| Compound | Space group | Functional | Remark | Result |
|---|---|---|---|---|
| BaCo3(CO3)4 | R3 | r2SCAN+U | Some of its fitted couplings may be false, so none of these values can be relied on | average spin moment per Co atom including induced moments 3 μB |
| intermetallic Sc2RhGa2 | C2/m | r²SCAN | - | principal component of the electric field gradient at the rhodium site -7.87 ×10²¹ V/m²; asymmetry parameter of the electric field gradient at Rh 0.45 |
| intermetallic FeCo2Al3 | P4/mmm | r²SCAN | - | CIELAB lightness L* 76; colour parameter a* -1; CIELAB b* 7; metric chroma C*_ab 7 |
| iron ruthenium rhodium germanide FeRuRhGe | F-43m | r²SCAN | - | CIELAB lightness L* 78; colour parameter a* 3; CIELAB b* -5; metric chroma C*_ab 6 |
| Cu2ZnAlSe4 | I-42m | r²SCAN | - | ħω_p 2.53 eV; RMS Fermi velocity 2.76 ×10⁵ m/s; λ × ρ_0 23.6 ×10⁻¹⁶ Ω m²; lowest Drude plasma frequency 2.24 eV; maximum plasma frequency 2.66 eV; product of bulk resistivity and mean free path (ρ_0λ) along the optimal axis 21.6 ×10⁻¹⁶ Ω m² |
| B1 C1 Sc1 | P63/mmc | r²SCAN | - | N(E_F) 0.12 per eV per atom |
| intermetallic PdAg2Au | P4/mmm | r²SCAN | - | Fermi-level DOS including spin-orbit effects 0.28 per eV per atom |
| terbium nickel germanide TbNiGe | Pnma | r²SCAN | - | number of 4p electrons per germanium atom in filled states 3.2; occupied Ge 4p band center relative to the Fermi level -2.75 eV |